Crystal	System	Theory	Remark	Result
gas-phase dissociative ionization e⁻ + GaH2(SMe) → GaH2 + SMe⁺ (rearranged) + 2 e⁻	-	ωB97M-V//ωB97X-D3(BJ)	not checked against measurements	thermodynamic threshold energy at 0 K 11.38 eV
*CH3CH → *CH3 + *CH on the Al-terminated (100) facet of NiAl	-	rev-vdW-DF2	not checked against measurements	reaction energy E_rxn, non-interacting separate adsorbates -0.40 eV
aluminum nitride	Os incorporated on the Al sublattice, charge -2, spin 3/2, about C3v symmetry, nucleus: Al with 4 N at 1.82 to 1.93 Å, 2.84 Å from the atom with the most spin, mean of 3 alike	r²SCAN on HSE06 geometries	-	²⁷Al nuclear quadrupole coupling constant (NQCC) -6.01 MHz; spin density integrated over the atom's Voronoi cell 0.029 electrons
β-Si3N4(0001) with 6.0 F and 6.0 NH per nm²	etch step (*N)SiF3 + HCl(g) → *NH + SiClF3(g) (HCl breaking the last Si-N back bond; once the site has reacted with 2 HF), 1.50 nm² cell	HSE06-D3(BJ)//r²SCAN+rVV10	one edge is a state of the slab's back	calculated initial thin-slab band gap including surface states 4.99 eV; position of the slab's highest filled level prior to reaction, with the vacuum level set to zero -7.04 eV; lowest unoccupied orbital energy of the initial slab on the absolute vacuum scale -2.06 eV; calculated HOMO–LUMO gap of the thin slab after the step (including surface states, any gaseous product removed) 5.03 eV; highest occupied eigenvalue of the reacted slab, referenced to the vacuum level, with no gas-phase products present -6.73 eV; lowest unoccupied eigenvalue of the reacted slab, referenced to the vacuum level, with no gas-phase products present -1.70 eV